| crystal | system | method | remark | calculated E_g(doped) − E_g(undoped), taken between host-like band edges [eV] |
|---|---|---|---|---|
| 3C-SiC (space group F-43m) doped with 1.8×10²¹ cm⁻³ Ge occupying 3.7% of the Si sites | periodic charge-neutral doping, pristine r2SCAN lattice constants, SOC not included | HSE06 on r2SCAN geometries | this method missed its lab check | 0.006 |
| InP (space group F-43m) doped with S to 1.2×10²¹ cm⁻³ (6.25% substitution of P) | regular array of uncharged dopant atoms, r2SCAN+rVV10-optimized cell of the undoped host, spin-orbit effects omitted | r²SCAN | the same calculation in HSE06 missed its lab check | -0.072 |